HSEsol run on GeSi2 in P3m1, +2.4% [0001] uniaxial strain, lateral dimensions fixed finished: calculated E_gap = 0.99 eV
HSE06 run on Ga3B4P7 in I-4m2, under 3 GPa finished: calculated E_gap = 1.05 eV
HSE03 run on Cu3PdLa2 in Pmm2 finished: calculated E_gap = 0.00 eV
r2SCAN+D3(BJ) run on ordered Hf0.75Ti0.25O2 in C2/m finished: calculated E_gap = 2.99 eV